Computed values

crystal  space group  case  functional  remark  relative variation of the volume per atom [%]
R-Nb2O5  C2/m  Se substituting for O (next to 3 Nb), 1 in 30  HSE06  -  1.530
BaNi4O8  R-3m  Si substituting for O (site 1 of 2), 1 in 16  r2SCAN  -  2.118
Mg15Co  P-6m2  Zn substituting for Mg (site 5 of 5), 1 in 45  r2SCAN  doubtful: the cells may be in different spin or electronic states, so their differences needn't come from the stated change  -0.335
RhGa4Al  I4/mcm  Si substituting for Al, 1 in 4  r2SCAN  -  -0.270